formula, space group, case, functional, remark, result
Zn3Ti2O7, Cmc2_1, -, r²SCAN, -, index of refraction for a-polarized light 2.374; refractive index for polarisation parallel to the b-axis 2.403; refractive index nc (E ∥ c) 2.411
KGdMo2O8, P-1, -, r²SCAN, -, root-mean-square displacement of K along one axis at 0 K 0.060 Å; root-mean-square displacement of Gd along one axis at 0 K 0.033 Å; root-mean-square displacement of Mo along one axis at 0 K 0.037 Å; root-mean-square displacement of O along one axis at 0 K 0.063 Å
NdBO3, Pnma, -, r²SCAN, -, F_vib(50 K) 92 meV/atom; F_vib(100 K) 91 meV/atom; F_vib(200 K) 82 meV/atom; F_vib(298 K) 67 meV/atom; F_vib(600 K) -11 meV/atom; F_vib(1000 K) -165 meV/atom
Ba3La2(CO3)5F2, C2/m, -, r²SCAN, -, static dielectric constant ε0 10.7
Hg-1223 (Ba2Ca2Cu3HgO8), -, T/K = 300, r²SCAN, -, 3rd-order/2nd-order force ratio in percent for thermal displacements with classical statistics 20; percentage contribution of four-phonon processes to the scattering of heat-carrying phonons 10; coherences' conductivity κC as a percentage of total lattice thermal conductivity 10
KBa4Sb3O, I4/mcm, T/K = 300, r2SCAN+rVV10, -, wavenumber below which vibrational modes carry 50% of the heat current 31 cm⁻¹; wavenumber below which vibrational modes carry 90% of the heat current 106 cm⁻¹
PbCuP2O7, P2_1/c, T/K = 300, r²SCAN, -, phonon frequency below which 50% of the heat is carried for a grain size of 100 nm 48 cm⁻¹; phonon frequency below which 90% of the heat is carried for a grain size of 100 nm 301 cm⁻¹
SrFeIrO5, P-1, -, r2SCAN+U, "may be too low, without LO-TO splitting", highest phonon frequency ω_max 755 cm⁻¹